Computed values

With DFT (PBEsol), we obtain for PdPt3 (space group I4/mmm) (on the lattice of PdCu3) a ρλ figure of merit for basal-plane transport of 3.669 10⁻¹⁶ Ω m² and a ρλ product along [001] of 4.055 10⁻¹⁶ Ω m².

Calculations on Cu$_3$In$_2$RhO$_6$ (space group C2/m, no. 12) with DFT-LDA yield an electron effective mass of 0.61 m_0.

With DFT (PBEsol), we obtain for Zr$_5$NbAu$_2$ (space group P$\bar{4}$m2, no. 115) a density of states N(E) averaged over approximately E$_F$ ± 0.2 eV of 0.900 states/eV per atom, a Voigt–Reuss–Hill shear modulus of 67.13 GPa, a Young's modulus (Voigt–Reuss–Hill average) of 173.8 GPa, an elastic modulus C$_{11}$ of 262.0 GPa, an elastic modulus C$_{12}$ of 73.61 GPa and an elastic modulus C$_{13}$ of 80.29 GPa.

With r2SCAN meta-GGA, we obtain for CoNiAl$_2$ (space group Pmc2$_1$, no. 26) a volume of 11.8 Å³ per atom.

Calculations on TlBr2I (space group C2/m) with r2SCAN+rVV10 yield an a of 10.34 Å, a b-axis length of 4.843 Å, a c-axis length of 5.721 Å, a mass per unit volume of 5.741 g/cm³, an average nearest-neighbor distance of 2.866 Å and a ∠(a, c) of the conventional cell of 97.27 deg.

With SCAN+rVV10, we obtain for Sr2SnO4 (space group Cmce) a volume of 14.8 Å³ per atom.

With HSE06 hybrid DFT, we obtain for Y$_2$PdGa (space group P4/mmm, no. 123) a density of states N(E) averaged over approximately E$_F$ ± 0.2 eV of 0.456 states/eV per atom and a Fermi-surface average of v$_F$ of 4.950 10⁵ m/s.

Calculations on ordered Sn$_{0.5}$Ge$_{0.3}$Si$_{0.2}$ (space group Cm, no. 8) with DFT (PBEsol) yield a calculated E$_g$ of 0.00 eV.

With r2SCAN+D3(BJ)-ATM, we obtain for BeZn2O3 (space group Imm2) a calculated minimum direct energy gap of 2.337 eV.

With HSE06 hybrid DFT, we obtain for CuAgGa$_2$Se$_4$ (space group I$\bar{4}$, no. 82) a calculated E$_g$ of 1.34 eV.

Calculations on ScAuAg (space group I4mm) (+2% uniaxial strain along [110], other dimensions held) with DFT (PBEsol) yield a density of states N(E) averaged over approximately E$_F$ ± 0.2 eV of 0.377 states/eV per atom, a Fermi-surface average of v$_F$ of 5.395 10⁵ m/s, a total energy per atom referenced to zero strain of 4.785 meV atom⁻¹ and a σ$_{uniaxial}$ (tensile > 0) of 4.207 GPa.

With r2SCAN meta-GGA, we obtain for Zr$_6$PtPd (space group Pm$\bar{3}$, no. 200) a formation energy per atom of -0.46 eV per atom.

Calculations on HfTaNbC2 (space group Imm2) (-1% biaxial strain in the (001) plane) with DFT (PBEsol) yield a volume of 13.3 Å³ per atom.

With PET-OMat-S (machine-learned potential), we obtain for Cd$_3$Zn$_4$Te$_7$ (space group R3m, no. 160) (remark: without LO-TO splitting) a highest optical phonon frequency at Γ of 183 cm-1.

With DFT (PBEsol), we obtain for In$_2$AlNP$_2$ (space group P3m1, no. 156) a formation energy per atom of -0.24 eV per atom.

Calculations on Y$_2$Tl$_2$Te$_3$S (space group Cm, no. 8) with DFT (PBEsol) yield a calculated E$_g$ of 0.77 eV.

Calculations on Ba2TeI2 (space group R-3m) with AK13 yield a mean high-frequency relative permittivity of 3.529, a long-wavelength index of refraction (isotropic average) of 1.878 and a linear birefringence (e-ray index minus o-ray index) of -0.098.

Calculations on LaLuNb2O8 (space group Cm) (+1% biaxial strain in the (001) plane) with DFT (PBEsol) yield a volume of 13.3 Å³ per atom.

Calculations on SrZnPd$_4$ (space group Cmmm, no. 65) with SevenNet-l3i5 (machine-learned potential) yield a formation energy per atom of -0.54 eV per atom.

Calculations on FeNi5 (space group P-62m) with r2SCAN meta-GGA yield a formation energy per atom of -0.04 eV per atom.

Calculations on Ti$_4$RhPd (space group P4/mmm, no. 123) ((001) in-plane biaxial strain of -3%, no out-of-plane cell relaxation) with HSE06 hybrid DFT (remark: without LO-TO splitting) yield a highest optical phonon frequency at Γ of 370 cm-1.

With r2SCAN meta-GGA, we obtain for ordered PbSe$_{1.5}$S$_{0.5}$ (space group Fmm2, no. 42) (remark: without LO-TO splitting) a highest optical phonon frequency at Γ of 370 cm-1.

Calculations on Ta$_5$In$_3$ (space group Cmmm, no. 65) with HSE06 hybrid DFT yield a volume of 19.0 Å³ per atom.

Calculations on BaPd2Sn2 (space group C2/m) with DFT-LDA (remark: doubtful: it includes the strain energy of another functional's geometry) yield a formation energy per atom of -0.73 eV per atom.

With DFT (PBEsol), we obtain for In2AlP2As (space group P3m1) (remark: doubtful) a low-frequency dielectric constant of 13.5.

Calculations on HfZrS$_3$Te (space group Cm, no. 8) ((100) biaxial strain, ε = -0.75%) with HSE06+D3(BJ) yield a volume of 23.2 Å³ per atom.

With DFT (PBEsol), we obtain for TiIrCu (space group I4mm, no. 107) (at the lattice parameters of TiNiCu) a ρλ figure of merit for basal-plane transport of 27.04 10⁻¹⁶ Ω m² and a ρλ product along [001] of 68.26 10⁻¹⁶ Ω m².

Calculations on MgZnPb$_2$As$_4$ (space group I$\bar{4}$, no. 82) with MACE-MPA-0 (machine-learned potential) yield an elastic modulus C$_{44}$ of 16.84 GPa, a Poisson's ratio (Voigt–Reuss–Hill average) of 0.380, a polycrystalline P-wave velocity of 3.398 km s⁻¹, a polycrystalline shear wave velocity of 1.497 km s⁻¹ and a Debye temperature derived from elastic moduli of 164.8 K.

With HSE06 hybrid DFT, we obtain for La3RuZn2 (space group P4/mmm) (-0.8% biaxial strain in the (001) plane) a volume of 25.3 Å³ per atom.

Calculations on Nb$_8$Cu (space group I4/mmm, no. 139) with HSE06 hybrid DFT yield a formation energy per atom of 0.05 eV per atom.

With r2SCAN meta-GGA, we obtain for BaLi2Se2 (space group I4/mmm) a direction-averaged hole mass m$_h$ (harmonic mean) of 0.641 m_0.

With r2SCAN meta-GGA, we obtain for CaMgO$_2$ (space group Pmmn, no. 59) ((001) biaxial strain, ε = +0.8%) a total energy per atom referenced to zero strain of 1.333 meV atom⁻¹ and an average of the two in-plane principal stresses (tension taken as positive) of 2.278 GPa.